Computed values

Within rev-vdW-DF2, the band of the symmetric Si-H stretch of SiH3 bonded to Ge (one mode per cell) at the reacting site after the step SiH4(g) → SiH3* + H* (at the two atoms of one dimer (bare Si and bare Ge)) on otherwise H-terminated Si(001)-2×1 (supercell cross-section 2.4 nm²) (remark: not checked against measurements; the product may have lower forms) is found to have an infrared intensity I_⊥ (per cell, field perpendicular to the surface plane) of 24 km/mol.